Computed values

Formula  Space group  Case  Functional  Remark  Result
silicon carbide  P6_3mc  Ni_Si at the C-core 90° Shockley partial in the basal plane, 4H polytype, Burgers vector 1/3⟨1-100⟩, line along ⟨11-20⟩, glide plane (0001), core structure: glide set, with the single-period reconstruction, one defect per 12.3 Å of line  HSE06 on r²SCAN geometries  the same calculation in r2SCAN missed its lab check in Si  defect–dislocation binding energy at midgap EF, q = 0 at the core and q = -1 in the bulk, positive for attraction 0.79 eV; dislocation binding energy of the defect with charge +1, positive if attractive 1.68 eV; dislocation binding energy of the defect with charge 0, positive if attractive 1.54 eV; dislocation binding energy of the defect with charge -1, positive if attractive 0.67 eV; dislocation binding energy of the defect with charge -2, positive if attractive 0.72 eV
silicon  Fd-3m  Tl_Si at the 60° perfect dislocation, Burgers vector 1/2⟨110⟩, line along ⟨110⟩, glide plane (111), core structure: glide set, with a 5/7 ring and its core atoms paired along the line, one defect per 15.4 Å of line  r2SCAN meta-GGA  this method missed its lab check  defect–dislocation interaction energy, attraction counted as positive, Fermi energy 0.21 eV above the valence band edge 1.26 eV; defect–dislocation interaction energy, attraction counted as positive, Fermi energy 0.34 eV above the valence band edge 1.26 eV